DFT results

LuAgCs2F6 (Fm-3m, cubic) by r2SCAN meta-GGA -> nearest-neighbour Lu–F distance 2.13 Å, nearest-neighbour Ag–F distance 2.45 Å, nearest-neighbour Cs–F distance 3.24 Å